When KC2O4N5·2H2O (No. 1) is calculated with r2SCAN+rVV10, the volume is 11.0 A^3/atom. We ran r2SCAN on Ca2Pt3Zn (No. 166) and found that its volume is 18.4 A^3/atom.